Computed values

formula, space group, case, theory, remark, result
Sr2TiOsO6, No. 225, "neutral Sr vacancy defect (VSr), 40-atom simulation cell", HSE03, "doubtful: the run may have ended in a false, metastable or unconverged electronic or spin state", density of states within about 0.4 eV of the Fermi energy 0.430 states/eV per atom
Ti2WNi, P4/mmm, "(110) surface, 4.4 Å film", TM, -, theoretical electronic band gap 0.00 eV
ZrCoPt2, No. 123, -, SOGGA, -, density of states within about 0.4 eV of the Fermi energy 0.627 states/eV per atom; spin polarisation in the vicinity of the Fermi level -60.21 %; maximum local spin moment 0.895 μB
YTlSeTe(11-20) slab, No. 187, 10.5-Å-thick slab, mBEEF, doubtful: it includes the strain energy of another functional's geometry, surface energy per unit area 0.43 J/m2
Li2CdSiS4, No. 82, -, r²SCAN, -, ΔH_f -1.15 eV per atom
HgGaTeI, -, "neutral Ga-on-Te antisite in a sheet, 36-atom cell", r²SCAN, -, total spin moment m_s of the cell 1 μB; maximum local spin moment 0.127 μB
Hf2Ni4ZnAl, No. 164, "Pb at the Al position (PbAl), 1-in-4 replacement", LDA, -, density of states within about 0.4 eV of the Fermi energy 0.605 states/eV per atom
In2Ga3AsSb4(010) slab, No. 44, 4.4-Å-thick slab, r²SCAN+D4, -, theoretical smallest direct gap 0.709 eV
Ti3Se4, No. 176, "I at the Se position (ISe) (4-fold site), 1-in-16 replacement", PBEsol, -, density of states within about 0.4 eV of the Fermi energy 0.589 states/eV per atom
Hf2PdNi9, No. 123, "neutral Ni vacancy defect (VNi) (site 3 of 4), 48-atom simulation cell", r²SCAN, -, average outward displacement of the defect's nearest neighbors -0.006 Å; greatest distance moved by any host atom 0.086 Å
CaTaGe, P4/nmm, "neutral Ta vacancy, 24-atom cell, from the pure elements", BEEF-vdW, doubtful: it includes the strain energy of another functional's geometry, formation energy E_f 2.53 eV
Y2Pt2Bi, No. 127, -, PBEsol, without LO-TO splitting, maximum zone-center phonon frequency (no LO-TO splitting) 181 1/cm
Sc2CoAs, No. 38, "P at the As position (PAs), 1-in-6 replacement", HSE06, -, density of states within about 0.4 eV of the Fermi energy 0.201 states/eV per atom
NbNiSi, P4/nmm, -, MACE-MPA-0 (machine-learned potential), -, Voigt–Reuss–Hill shear modulus 97.02 GPa; polycrystalline Young's modulus (Hill) 251.9 GPa; single-crystal elastic constant C11 278.1 GPa; single-crystal elastic constant C12 175.9 GPa; single-crystal elastic constant C13 154.3 GPa; single-crystal elastic constant C33 350.0 GPa
Fe6Al2B, No. 189, "neutral Al-on-Fe antisite (AlFe) (13-fold site), pure-element reservoirs, 27-atom supercell", r²SCAN, -, formation energy E_f 0.31 eV
Ca6SnO8, No. 225, "H at the O position (HO) (6-fold site), 1-in-16 replacement", PBEsol, doubtful, total spin moment m_s of the cell 0.139 μB; maximum local spin moment 0.007 μB